{"compound": "hydrogenated amorphous silicon carbide (SiC:H) with 42% H (modelled as Si40C44H60)", "system": "reaction Si-C + HBr → Si-Br + H-C of one molecule with one Si-C bond, at one 1.89 Å bond picked for a low product, with the attacked Si bonded to 4 C, and the leaving C to 1 H and 3 Si at angles of 84°, 113° and 116° to the bond", "method": "transition-state theory on r2SCAN+rVV10", "remark": "not checked against measurements; the glass is a bond-switching model; no tunnelling or back reaction", "log10 of the prefactor in s⁻¹ (including the zero-point term, 25 °C)": 14.0, "log10 of the rate constant in s⁻¹ (once the molecule is beside the bond, 400 °C)": 3.3, "log10 of the rate per bond in s⁻¹ (in equilibrium with the gas at 1 bar, 400 °C)": -6.4, "log10 of the prefactor in s⁻¹ (including the zero-point term, 400 °C)": 13.2, "log10 of the rate constant in s⁻¹ (once the molecule is beside the bond, 900 °C)": 7.3, "log10 of the rate per bond in s⁻¹ (in equilibrium with the gas at 1 bar, 900 °C)": -1.2}
{"compound": "Si40O40N18C10H14 model of amorphous SiOCN with 11 at.% hydrogen", "system": "reaction Si-O + HCl → Si-Cl + H-O of one molecule with one Si-O bond, at one 1.6 Å bond picked as typical, with the attacked Si bonded to 4 O, and the leaving O to 2 Si at an angle of 142° to the bond", "method": "transition-state theory on r2SCAN+rVV10", "remark": "not checked against measurements; the glass is a bond-switching model; the attacked bond doesn't fully break; no tunnelling or back reaction", "log10 of the prefactor in s⁻¹ (including the zero-point term, 900 °C)": 11.8}